Calculations on a (110) slab of cubic NiCoCr4S8 (F-43m, No. 216) (top layer 2 S, then 2 Cr, from the bulk band edges) with r2SCAN yield an EA of 5.6 eV. Calculations on a (11-20) slab of hexagonal BaZn3ScGaO7 (P6_3mc, No. 186) (top layer a half layer of Zn2O4, then BaZnScGaO3, from the bulk band edges) with HSE06 yield an EA of 2.8 eV. Calculations on a (10-10) slab of trigonal Sr2H3I (P-3m1, No. 164) (top layer a half layer of HI, then SrH, from the bulk band edges) with HSE06 yield an EA of 1.9 eV. With HSE06, we obtain for a (112) slab of tetragonal MgBeSn2P4 (I-4, No. 82) (top layer P (out of 3 P), then P, from the bulk band edges) an EA of 3.9 eV.